{"formula": "Ni diffusion along the Σ9 (221)[1-10] symmetric tilt grain boundary in fcc Cu", "xc": "r2SCAN meta-GGA", "remark": "this method missed its lab check", "E_segr vs the solute in its ground-state site in bulk Cu (<0 = bound) [eV]": 0.00}